DFT results

C₇H₁₂ClNO₃S (#2) by r2SCAN+rVV10 → electron mass (at 8° from a) 9.8 m_e, electron mass (at 22° from the normal to the ac plane) 35 m_e
BaLaS2F (P4/nmm) by r2SCAN+rVV10 → electron mass (in the ab plane) 0.34 m_e
RbCaScCl6 (P-31c) by r2SCAN+rVV10 → electron mass (in the ab plane) 40 m_e
VMg₃Cl₈ (#166) by r2SCAN+U+rVV10 → electron mass (in the ab plane) 2.3 m_e, electron mass (along c) 3.3 m_e
Na₂Ta₂P₆O₂₁ (#176) by DFT (r2SCAN) → electron mass (in the ab plane) 1.8 m_e, electron mass (along c) 3.0 m_e
C₆H₉O₉P₃ (#2) by r2SCAN+rVV10 → electron mass (at 12° from [1−1−1]) 1.7 m_e, electron mass (at 12° from [111]) 2.5 m_e, electron mass (at 6° from [01−1]) 44 m_e
Cs₄PoSe (#123) by r2SCAN+rVV10 → electron mass (in the ab plane) 0.34 m_e, electron mass (along c) 0.31 m_e
V₃NbMn₂O₁₂ (#1) by r2SCAN+U → electron mass (along [101]) 2.6 m_e, electron mass (at 20° from [10−1]) 12 m_e
IrMg₂H₇ (#166) by DFT (r2SCAN) → electron mass (in the ab plane) 0.49 m_e, electron mass (along c) 1.2 m_e
C₂H₇N₇O (#14) by r2SCAN+rVV10 → electron mass (along a) 5.4 m_e
Cs3Na2PuCl9 (P-3m1) by r2SCAN+rVV10 → electron mass (along c) 38 m_e
Cd₂PuLaSb₂O₂ (#99) by DFT (r2SCAN) → electron mass (in the ab plane) 4.2 m_e, electron mass (along c) 20 m_e
Fr₂Sb₃ (#69) by r2SCAN+rVV10 → electron mass (along b) 1.8 m_e, electron mass (along a) 2.0 m_e, electron mass (along c) 2.2 m_e
CuTl₂Cl₂F₂ (#64) by r2SCAN+rVV10 → electron mass (along a) 7.6 m_e, electron mass (along b) 13 m_e, electron mass (along c) 13 m_e
Li₂KAsS₄ (#121) by DFT (r2SCAN) → electron mass (in the ab plane) 0.70 m_e, electron mass (along c) 0.55 m_e
SrMn2(PO4)2 (P-1) by r2SCAN+U → electron mass (at 17° from [101]) 0.54 m_e, electron mass (at 19° from [01−1]) 0.56 m_e, electron mass (at 24° from [1−10]) 0.57 m_e
C₈H₁₈N₄O₅ (#5) by r2SCAN+rVV10 → electron mass (along b) 1.5 m_e, electron mass (at 10° from [10−1]) 1.9 m_e, electron mass (at 16° from [101]) 2.6 m_e
Eu₂PbI₆ (#166) by r2SCAN+rVV10 → electron mass (in the ab plane) 0.30 m_e
delafossite LuAgO2 (R-3m) by DFT (r2SCAN) → electron mass (in the ab plane) 0.83 m_e, electron mass (along c) 0.32 m_e
NdTl₂KBr₆ (#146) by r2SCAN+rVV10 → electron mass (in the ab plane) 2.5 m_e, electron mass (along c) 1.7 m_e
CsLiYCl5 (C2/c) by r2SCAN+rVV10 → electron mass (along c) 0.72 m_e, electron mass (normal to the bc plane) 14 m_e, electron mass (along b) 39 m_e
FrCmTe₂ (#194) by r2SCAN+rVV10 → electron mass (in the ab plane) 0.49 m_e, electron mass (along c) 0.70 m_e
GaAuCd₂Te₄ (#121) by r2SCAN+rVV10 → electron mass (in the ab plane) 0.059 m_e, electron mass (along c) 0.053 m_e
CrBaSi₄O₁₀ (#130) by r2SCAN+U → electron mass (in the ab plane) 0.70 m_e, electron mass (along c) 0.65 m_e